Calculations on C16H26N2O7 (P1) with r2SCAN+rVV10 yield a stiffness coefficient c44 of 6.2 GPa, a stiffness coefficient c55 of 5.7 GPa, a stiffness coefficient c66 of 6.0 GPa, a stiffness coefficient c14 of -0.1 GPa, a stiffness coefficient c15 of 0.5 GPa and a stiffness coefficient c16 of 5.4 GPa.

Calculations on Mg₂GaVO₆ (R3, no. 146) with DFT (r2SCAN) yield a stiffness coefficient c15 of 16.6 GPa.

With DFT (r2SCAN), we obtain for Nb₂Fe₃Ga (P6₃/mmc, no. 194) a stiffness coefficient c11 of 329 GPa, a stiffness coefficient c12 of 103 GPa, a stiffness coefficient c13 of 78.6 GPa, a stiffness coefficient c33 of 302 GPa and a stiffness coefficient c44 of 56.5 GPa.

With DFT (r2SCAN), we obtain for La₂ZnPtO₆ (P2₁/c, no. 14) a stiffness coefficient c44 of 70.0 GPa, a stiffness coefficient c55 of 56.7 GPa, a stiffness coefficient c66 of 61.0 GPa, a stiffness coefficient c15 of -8.0 GPa, a stiffness coefficient c25 of -5.3 GPa and a stiffness coefficient c35 of 8.8 GPa.

Calculations on MnTa2Se4 (C2/m) with DFT (r2SCAN) yield a stiffness coefficient c44 of 63.5 GPa, a stiffness coefficient c55 of 38.8 GPa, a stiffness coefficient c66 of 25.8 GPa, a stiffness coefficient c15 of -9.9 GPa, a stiffness coefficient c25 of 10.0 GPa and a stiffness coefficient c35 of -9.4 GPa.

With DFT (r2SCAN), we obtain for Ca₂NiAgN (P4/mmm, no. 123) a stiffness coefficient c11 of 134 GPa, a stiffness coefficient c12 of 25.0 GPa, a stiffness coefficient c13 of 43.5 GPa, a stiffness coefficient c33 of 236 GPa, a stiffness coefficient c44 of 34.2 GPa and a stiffness coefficient c66 of 25.6 GPa.

With r2SCAN+rVV10, we obtain for ZnGaSnSb₃ (Imm2, no. 44) a stiffness coefficient c11 of 95.3 GPa, a stiffness coefficient c12 of 21.3 GPa, a stiffness coefficient c13 of 38.0 GPa, a stiffness coefficient c22 of 92.8 GPa, a stiffness coefficient c23 of 39.4 GPa and a stiffness coefficient c33 of 76.3 GPa.

With r2SCAN+rVV10, we obtain for ZnIn₂Se₂S₂ (C2, no. 5) a stiffness coefficient c44 of 29.1 GPa, a stiffness coefficient c55 of 10.2 GPa, a stiffness coefficient c66 of 27.9 GPa, a stiffness coefficient c15 of -0.3 GPa, a stiffness coefficient c25 of 0.0 GPa and a stiffness coefficient c35 of 1.2 GPa.

With r2SCAN+rVV10, we obtain for C₈H₂₄Br₃N₄O₄Pd (C2, no. 5) a stiffness coefficient c44 of 10.5 GPa, a stiffness coefficient c55 of 5.6 GPa, a stiffness coefficient c66 of 7.7 GPa, a stiffness coefficient c15 of 1.6 GPa, a stiffness coefficient c25 of -0.7 GPa and a stiffness coefficient c35 of -1.5 GPa.

With r2SCAN+rVV10, we obtain for C₈H₉Cl₂NO₄ (P1̄, no. 2) a stiffness coefficient c24 of 0.0 GPa, a stiffness coefficient c25 of -0.7 GPa, a stiffness coefficient c26 of 3.7 GPa, a stiffness coefficient c34 of -3.6 GPa, a stiffness coefficient c35 of 2.5 GPa and a stiffness coefficient c36 of 1.9 GPa.

With DFT (r2SCAN), we obtain for V₂Fe₅ (I4/mmm, no. 139) a stiffness coefficient c11 of 241 GPa, a stiffness coefficient c12 of 90.4 GPa, a stiffness coefficient c13 of 120 GPa, a stiffness coefficient c33 of 274 GPa, a stiffness coefficient c44 of 86.4 GPa and a stiffness coefficient c66 of 101 GPa.

Calculations on Ba₆Bi₃P (P2₁/c, no. 14) with r2SCAN+rVV10 yield a stiffness coefficient c11 of 33.9 GPa, a stiffness coefficient c12 of 22.7 GPa, a stiffness coefficient c13 of 17.5 GPa, a stiffness coefficient c22 of 52.1 GPa, a stiffness coefficient c23 of 17.4 GPa and a stiffness coefficient c33 of 30.6 GPa.